[r2SCAN+rVV10 with HSE06 band edges] Im-3m Ta(100) on I-42d MgSiAs2(110) (remark: this method failed a lab check: a barrier's change between two metals on one substrate): Schottky barrier Φ_n = 0.833 eV, Schottky barrier Φ_p = 0.923 eV
[r2SCAN+rVV10] tetragonal Co2B(101)/tetragonal MnPt(001), coincidence cell 3: shortest distance across the interface = 2.22 Å
[r2SCAN+rVV10] P41212 Ti5Si4(001) on Pm-3n Mo3Ga(100): work of separation = 4.86 J/m2, shortest distance across the interface = 2.47 Å, ΔΦ (Ti5Si4 relative to Mo3Ga) = 0.462 eV
[r2SCAN+rVV10 with HSE06 band edges] cubic Au(110) on monoclinic TlAsS2(10-1), coincidence cell 3 (remark: this method failed a lab check: a barrier's change between two metals on one substrate): Schottky barrier Φ_n = 0.749 eV, Schottky barrier Φ_p = 1.41 eV
[r2SCAN+rVV10] tetragonal Zr3Te(100)/monoclinic Ba2ZnO3(001): shortest distance across the interface = 2.02 Å, interface dipole = 2.10 eV
[r2SCAN+rVV10] cubic Nb3Pt(110)/rhombohedral RbYS2(10-14) (remark: this method failed a lab check: work of separation): work of separation = 1.53 J/m2
[r2SCAN+rVV10 with HSE06 band edges] Fd-3m LiGa(100) on I41/a HfGeO4(001) (remark: this method failed a lab check: a barrier's change between two metals on one substrate): Schottky barrier Φ_n = 1.20 eV, Schottky barrier Φ_p = 5.04 eV
[r2SCAN+rVV10 with HSE06 band edges] MgBr2/SbI3 heterobilayer (remark: this method failed a lab check: barrier for holes): VBM of SbI3 relative to MgBr2 = 1.60 eV